Calculated properties

a 6-atom In cluster on Rh(111), unreacted with the surface by r²SCAN+rVV10 (remark: this method missed its lab check; a larger cell may hold a lower, longer shape; the program warned about an electronic state; the slab's magnetism may be an artefact) → energy of the heaped or upright form less the flat-lying form 1.22 eV